DFT results

formula; symmetry; functional; remark; result
cubic cuprous hexafluorophosphate (CuPF6); Fm-3m; r2SCAN meta-GGA; "has imaginary modes; without LO-TO splitting"; highest phonon wavenumber at q = 0 (without LO–TO splitting) 776 cm-1
orthorhombic Au3Hf; Pmmn; r2SCAN meta-GGA; -; "electron–phonon coupling constant λ 0.39; partial λ of the lowest three phonon branches relative to λ_tot 29 %; T_c 0.13 K; superconducting critical temperature T_c (anisotropic calculation) 0.15 K; Tc (McMillan) 0.14 K; Tc (Allen-Dynes) 0.15 K"